formula & symmetry & method & ΔH$_f$ [eV per atom] \\
\hline
ordered GeTe$_{0.5}$Se$_{0.25}$S$_{0.25}$ & Fmm2 & r2SCAN+rVV10 & -0.1 \\
ferric borate (FeBO$_3$) & P2$_1$/c & r2SCAN+U & -2.1 \\